Simulation summary

PBEsol run on Mn3N, (11-20) film, about 8 Å thick, with Ni for the outermost Mn (remark: doubtful) finished: work function Φ = 4.91 eV
HSE06 run on Pt5Ni(10-10) [P-62m], 12.2-Å-thick slab (remark: doubtful: the cells may be in different spin or electronic states, so their differences needn't come from the stated change) finished: work function Φ = 5.09 eV